* bare Ta(110) surface, ordered monolayer of the carboxylic acid C12H22O2 (R-COOH → RCOO* + ½ H2, R = undec-10-enyl), 4.35 molecules per nm², 1 per cell: rev-vdW-DF2 (remark: not checked against measurements) bare-substrate work function 4.98 eV
* uncoated RuAl(110) substrate, ordered monolayer of the thiol C2H6S (R-SH → RS* + ½ H2, R = ethyl), 3.19 molecules per nm², 2 per cell: optB88-vdW on rev-vdW-DF2 geometries (remark: not checked against measurements; r2SCAN+rVV10's magnetism here may be an artefact; noisy by about 0.05 eV) bare-substrate work function 4.92 eV
* bare Ag(111), ordered monolayer of the alkyne C10H18 (R-C≡CH → RCC* + ½ H2, R = octyl), 3.97 molecules per nm², 2 per cell: optB88-vdW on rev-vdW-DF2 geometries (remark: not checked against measurements; noisy by about 0.05 eV) bare-substrate work function 4.81 eV
* uncoated RuO2(110) substrate, ordered monolayer of the phosphonic acid C8H19O3P (R-PO(OH)2 → RPO3H* + H*, R = octyl, H* on a surface anion), 2.55 molecules per nm², 1 per cell: r2SCAN+rVV10 on rev-vdW-DF2 geometries (remark: not checked against measurements; r2SCAN+rVV10's magnetism here may be an artefact) bare-substrate work function 5.61 eV